1. TaV2W2Si10 (I4/mmm): PET-MAD-S 1.6 (machine-learned potential) bulk modulus 188 GPa
2. YScCSe (R3m): PET-OMat-S (machine-learned potential) bulk modulus 100 GPa
3. ordered Ta1.5Nb0.5Ru3 (Amm2, No. 38): MACE-MPA-0 (machine-learned potential) bulk modulus 202 GPa
4. ZnVSrF6 (P312, No. 149): PBEsol bulk modulus 72 GPa
5. ScYLa2O6 (R3, No. 146): HSE06 bulk modulus 133 GPa
6. Al3PdCo2 (P4/mmm, No. 123): SevenNet-l3i5 (machine-learned potential) bulk modulus 188 GPa
7. AuYO (P4/nmm, No. 129): PBEsol bulk modulus 99 GPa
8. WP (P-6m2): PET-MAD-S 1.6 (machine-learned potential) bulk modulus 253 GPa
9. ScHI2 (R3m): rVV10 bulk modulus 31 GPa
10. Bi2AuAg2K2Fr (C2/m, No. 12): r2SCAN bulk modulus 19 GPa
11. Al5Co (P-3m1, No. 164): PBEsol bulk modulus 101 GPa
12. NiCo5Mn4 (P4/mmm, No. 123): PET-OMat-S (machine-learned potential) bulk modulus 167 GPa
13. IrRuMoO6 (P3m1, No. 156): PBEsol bulk modulus 305 GPa
14. Nb2NiSi2 (C2/m): HSE06 bulk modulus 220 GPa
15. GaMo2W (P4_2/mmc, No. 131): r2SCAN bulk modulus 255 GPa
16. IrFe4 (I4/m, No. 87): PBEsol bulk modulus 211 GPa
17. Hg4Mg2S2Te3Se (P1, No. 1): HSE06 bulk modulus 45 GPa
18. Rb5KAsBi (P3m1): MACE-MPA-0 (machine-learned potential) bulk modulus 10 GPa
19. Ni2Fe (Cmcm, No. 63): MACE-MPA-0 (machine-learned potential) bulk modulus 193 GPa
20. CoFe7 (I4/mmm, No. 139): PBEsol bulk modulus 206 GPa
21. Sc3Hf2Ti3N8 (C2/m): SevenNet-0 (machine-learned potential) bulk modulus 255 GPa
22. GeTe (P21): rVV10 bulk modulus 28 GPa; vs experiment: GeTe (R3m): bulk modulus 49.9 GPa
23. IrRuMo4W2 (Pmmm, No. 47): PET-OMat-S (machine-learned potential) bulk modulus 269 GPa
24. Fe3V2Si (P6_3/mmc, No. 194): MACE-MPA-0 (machine-learned potential) bulk modulus 192 GPa